Computed values

ZrMoPtSe₆ (#146) by rev-vdW-DF2 -> atomic volume 23 Å³/atom